First-principles data

Within DFT (PBEsol), EuTiO₃ [Pm3̄m] is found to have a density of states N(E) averaged over approximately EF ± 0.4 eV of 0.766 states/eV per atom, a DOS spin polarization near EF of 72.17 % and a highest spin moment of any atom of 6.491 Bohr magnetons.